First-principles data

Task: estimate the r²SCAN+rVV10 result for Ag$_7$Ba$_8$KTe$_8$F$_8$ (102) (space group I$\bar{4}$m2, #119) (remark: may be polar).
Answer: surface energy 0.53 J/m²

Q: What does r2SCAN meta-GGA give for K24Ag7FeF48 (space group P-1)?
A: The formation energy is -2.42 eV per atom.